DFT results

the gas-phase ion-pair formation e⁻ + Te(CF3) → Te⁻ + CF3⁺ + e⁻ was studied in PBE0-D3(BJ)//ωB97X-D3(BJ) (remark: not checked against measurements), where its 0 K thermochemical limit for the reaction equals 9.28 eV. the gas-phase ion-pair formation e⁻ + GaH3(OMe2) → GaH2(OMe2)⁺ + H⁻ + e⁻ was studied in ωB97M-V//ωB97X-D3(BJ) (remark: not checked against measurements), where its 0 K thermochemical limit for the reaction equals 8.19 eV. Within r²SCAN-D4//ωB97X-D3(BJ), the TaH⁻ + Cl dissociation channel of electron attachment to an isolated TaHCl molecule (remark: not checked against measurements; a ground state's spin is unsure) is found to have a 0 K thermochemical limit for the reaction of 4.22 eV. Within ωB97M-V//ωB97X-D3(BJ), H⁺ fragment ion production via e⁻ + SiH2(OH2) → SiH(OH2) + H⁺ + 2e⁻ in the gas phase (remark: not checked against measurements) is found to have a 0 K thermochemical limit for the reaction of 16.79 eV. the gas-phase dissociative ionization e⁻ + Mg(iPr)Cl → Mg(iPr)⁺ + Cl + 2 e⁻ was studied in r²SCAN-D4//ωB97X-D3(BJ) (remark: not checked against measurements), where its 0 K thermochemical limit for the reaction equals 11.15 eV. Within B2GP-PLYP-D3(BJ)//ωB97X-D3(BJ), the fragmentation of gaseous IrH(PF3)2 into IrH(PF3) and PF3⁻ upon electron capture (remark: not checked against measurements) is found to have a 0 K thermochemical limit for the reaction of 2.40 eV. the gas-phase dissociative electron attachment e⁻ + TiF4(NH3) → TiF3(NH3) + F⁻ was studied in ωB97M-V//ωB97X-D3(BJ) (remark: not checked against measurements), where its 0 K thermochemical limit for the reaction equals 1.96 eV. Within B2GP-PLYP-D3(BJ)//ωB97X-D3(BJ), the gas-phase dissociative ionization e⁻ + FeCpH(CO)2 → FeCpH(CO) + CO⁺ + 2 e⁻ (remark: not checked against measurements; the double hybrid and the other functionals disagree) is found to have a 0 K thermochemical limit for the reaction of 16.72 eV.